According to r2SCAN meta-GGA, an isolated sheet of indium monotelluride has an average in-plane Young's modulus Y2D of 45.11 N/m.
According to r²SCAN+SOC, an isolated sheet of platinum disulfide has an average in-plane Young's modulus Y2D of 90.58 N/m.